bixbyite In$_2$O$_3$ [Ia-3], phosphorus-for-oxygen substitution, charge +2, spin 1/2, about C1 symmetry, nucleus: In with 6 O at 2.10 to 2.26 Å, 3.26 Å from the atom with the most spin
functional: PBEsol on HSE06 geometries
remark: this charge is never the stable one
quadrupole coupling eQVzz/h of ¹¹⁵In: 170 MHz
net spin on the atom (in its Voronoi cell): 0.005 electrons